DFT results

formula, symmetry, system, theory, remark, surface energy [J m-2]
InRhZnZr, "F-43m, no. 216", "(110)-oriented surface, 6.9 Å thick film", DFT (PBEsol), -, 1.5
ordered Cd0.4Zn0.6S, "C2, no. 5", "(100)-oriented surface, 13.2 Å thick film", PET-MAD-S 1.6 (machine-learned potential), -, 0.9
CdPb2S3, "Immm, no. 71", "(100)-oriented surface, 6.0 Å thick film", r2SCAN meta-GGA, -, 0.7
CaTl3, Pm-3m, "(111) surface, 5.5 Å film", r²SCAN+SOC, doubtful: it includes the strain energy of another functional's geometry, 0.4
CrMo2W, "P4mm, no. 99", "(110)-oriented surface, 4.3 Å thick film", PET-OMat-S (machine-learned potential), -, 2.8
In2GaP2As, I-4m2, "(100) surface, 6.1 Å film", r2SCAN meta-GGA, -, 0.7
Sr2Ag2PBi, P3m1, "(11-20) surface, 4.6 Å film", r2SCAN meta-GGA, doubtful: it includes the strain energy of another functional's geometry, 0.6
NaCl-type thulium monosulfide, -, "(001)-oriented surface, 5.5 Å thick film", DFT-LDA, doubtful: it includes the strain energy of another functional's geometry, 0.8
TiS, I41md, "(100) surface, 11.2 Å film", r²SCAN+D3(BJ)-ATM, -, 2.2
ClSbSr4Te2, "I4/mmm, no. 139", "(100)-oriented surface, 9.8 Å thick film", DFT (PBEsol), -, 0.3
C2S2YZr3, "P3m1, no. 156", "(11-20)-oriented surface, 8.6 Å thick film", N12, doubtful: it includes the strain energy of another functional's geometry, 2.1
ordered IrIn0.2Ga0.8, "P4/mmm, no. 123", "(101)-oriented surface, 11.8 Å thick film", SevenNet-0 (machine-learned potential), -, 1.7
Au7Ca3Pd2, "C2/m, no. 12", "(100)-oriented surface, 9.0 Å thick film", DFT (PBEsol), -, 1.0
Cu2RuY4Zn, "R-3m, no. 166", "(11-20)-oriented surface, 12.2 Å thick film", MACE-MPA-0 (machine-learned potential), -, 1.0
GaIn2P2Sb, "Imm2, no. 44", "(010)-oriented surface, 12.5 Å thick film", HSE06 hybrid DFT, -, 0.7
CuSr2, "Pnma, no. 62", "(010)-oriented surface, 6.4 Å thick film", DFT (PBEsol), -, 0.6
Nb2Sn, I4/mmm, "(001) surface, 13.6 Å film", MACE-MPA-0 (machine-learned potential), -, 2.8
CoPt2, "I4/mmm, no. 139", "(100)-oriented surface, 5.4 Å thick film", HSE06 hybrid DFT, doubtful: it includes the strain energy of another functional's geometry, 2.0
Ba2CuZn, P63/mmc, "(10-10) surface, 11.5 Å film", WC, -, 0.9
InSe3Y4, "I4/mmm, no. 139", "(100)-oriented surface, 5.8 Å thick film", r2SCAN meta-GGA, -, 0.6
VO2 (vanadium dioxide), "Cmcm, no. 63", "(110)-oriented surface, 4.7 Å thick film", r2SCAN meta-GGA, -, 0.6
C3Sc2W2, "C2/m, no. 12", "(110)-oriented surface, 9.1 Å thick film", DFT (PBEsol), -, 2.7
ordered CuIn0.5Al0.5Te2, "I-4, no. 82", "(100)-oriented surface, 12.2 Å thick film", HSE06 hybrid DFT, -, 0.6
Ir2Rh, "P-3m1, no. 164", "(0001)-oriented surface, 19.8 Å thick film", HSE06 hybrid DFT, doubtful: it includes the strain energy of another functional's geometry, 2.7